Calculated properties

At the HISS level, V2OF4 (space group C2/c, #15) shows a volume of 11.7 Å³/atom.